r2SCAN meta-GGA predicts that CoAl (space group Pm-3m) (under a constant hydrostatic pressure of 4 GPa, in shear on (110) along [001], other stresses relaxed, stress and strain counted from the hydrostatic state) (remark: run without spin, though a magnetic state lies lower at the highest stress) has a strain enthalpy ΔH at shear strain γ = 21% of 222.8 meV per atom, a strain enthalpy ΔH at shear strain γ = 24.5% of 287.0 meV per atom, a strain enthalpy ΔH at shear strain γ = 28% of 353.4 meV per atom, a strain enthalpy ΔH at shear strain γ = 31.5% of 419.9 meV per atom and a strain enthalpy ΔH at shear strain γ = 35% of 485.4 meV per atom.